Computed values

- dissociative attachment process e + SiH₂(AsH₃) → H + SiH(AsH₃)⁻ in the gas phase: r2SCAN-D4//ωB97X-D3(BJ) (remark: not checked against measurements; a ground state's spin is unsure) thermochemical onset at 0 K 2.36 eV
- amorphous Ga2O3, Ga atom (bonded to 4 O; 3.99 Å from the defect) at interstitial H (charge -1; as a hydroxyl; nearest metals Ga at 2.4 Å, Ga at 2.4 Å, Ga at 2.5 Å, Ga at 2.8 Å and Ga at 3.2 Å): DFT-r2SCAN (remark: such values missed their lab check; a learned potential made the glass; metals trap two of the electrons, and in HSE06 such forms are almost never as stable as charge +1; includes a lasting rearrangement of the glass; the sign means little, as η is near 1) ⁷¹Ga quadrupole coupling constant (C_Q) -18.1 MHz, η (EFG) 0.93
- second transition state in the aqueous oxidation of the Si-Ge bond of Si(GeH3)(OH)2-GeH3 (a cluster model of SiGe) by H2O2 with NH3, 3 further explicit waters, etchant at 1 mol/L, its parts already together, multistep oxidation; at this point: Ge-O forms, Si-Ge breaks, O-O breaks and H transfer: B3LYP-D4/C-PCM silicon–germanium separation along the bond to the leaving group 2.548 Å, imaginary-mode frequency ν_i (magnitude) 256 1/cm
- amorphous Ta2O5 with 4.7 OH per nm², full inhibitor layer of pyridine (bound by pyridine → pyridine*), 1.27 nm² cell, 1.6 molecules per nm²: rev-vdW-DF2//r2SCAN+rVV10 (remark: r2SCAN+rVV10 missed its lab check on layers' densities and losses; one more molecule would fit; one patch of a glass that a learned potential made; the slab has a lower form) mean ΔE_rxn per molecule -1.28 eV, ΔE_rxn for re-adsorbing the most weakly bound molecule -1.16 eV
- amorphous SiO2 with 4.1 Si-CH3 per nm², surface C atom (bonded to 3 H, and to B of the adsorbate; 2.0 Å below the adsorbate-free surface's top heavy atom) beside reacted BF3 (split into CH3BF2 (with CH3 from the slab, with no bond to the surface) and F (on Si)), coverage 0.69 per nm²: PBEsol ΔSCF on r2SCAN+rVV10 geometries (remark: its lab check passed, but had no case like this; one small patch, and a learned potential made the glass; other products may be lower) C 1s BE (vs. E_vac of the adsorbate-free surface, one-point calibration to experiment) 289.10 eV
- Sr-substituted m-phase ZrO₂ (P21/c) with a Sr cation fraction of 3.12% and a compensating O-vacancy fraction of 1.56%, epitaxially strained to the (001) plane of the polar phase at +1% biaxial strain, in its own lowest-energy orientation, single Zr₃₁SrO₆₃ SQS: DFT-r2SCAN (remark: not checked against measurements) calculated energy band gap (counting any defect levels) 4.17 eV
- Se-substitutional Sb in freestanding ML InSe: DFT-HSE06 (remark: such sites, shapes and spins missed their lab check) total magnetic moment (spin only) in charge state +1 0.0 μB, distance from Sb to the nearest In atom, charge state q = +1 2.75 Å, Sb Bader charge, charge state +1 -0.25 e, total magnetic moment (spin only) in charge state 0 1 μB, distance from Sb to the nearest In atom, charge state q = 0 2.77 Å, Sb Bader charge, charge state 0 -0.34 e
- gas-phase ligand exchange Ru(Me-amd)2(CO)2 + AlH3 → RuH(Me-amd)(CO)2 + AlH2(Me-amd), Me-amd: N,N'-dimethylacetamidinate: ωB97M-V//ωB97X-D3(BJ) (ωB97X-V for some structures) (remark: not checked against measurements) enthalpy change of the reaction at 298 K -131.7 kJ/mol, reaction Gibbs free energy (T = 100 °C, p = 1 bar) -147.5 kJ/mol, reaction Gibbs free energy (T = 200 °C, p = 1 bar) -153.0 kJ/mol, reaction Gibbs free energy (T = 300 °C, p = 1 bar) -158.7 kJ/mol, reaction Gibbs free energy (T = 400 °C, p = 1 bar) -164.5 kJ/mol
- MoSi2 (space group I4/mmm), C11b structure, under a constant hydrostatic pressure of 4 GPa, in tension along [100], other stresses relaxed, stress and strain counted from the hydrostatic state: DFT-PBEsol (remark: past the first instability in r2SCAN) true tensile stress at 15% strain 38.4 GPa, true tensile stress at 16.2% strain 37.5 GPa, true tensile stress at 17.5% strain 35.6 GPa
- the reaction CH2NH2* → CH2* + NH2* on Mo(110): rev-vdW-DF2 length of the breaking C-N bond in the transition state 2.07 Å, TS imaginary mode frequency with a frozen slab (absolute value) 441 1/cm, Bader charge on the adsorbate in the transition state (net) -0.76 e, ΔE_ZPE‡ for the forward reaction -0.12 eV
- gaseous TiH3Cl, name: chlorotrihydridotitanium: ωB97X-D3(BJ) titanium–hydrogen distance (centre to ligand) 1.681 Å, internuclear separation R(Ti–Cl) 2.166 Å, Cl–Ti–H angle 110 °, θ(H–Ti–H) 109 °
- a free-standing (100) film of 6 cation layers cut from θ (C2/m) Al2O3, indexed on a 11.8 × 2.9 × 5.6 Å cell, at +2% biaxial strain, bare: one-shot HSE06 on r2SCAN+rVV10 orbitals and geometries (remark: not checked against measurements; the k-mesh can miss a band edge) electron affinity from the bulk CBM, averaged over both surfaces 1.47 eV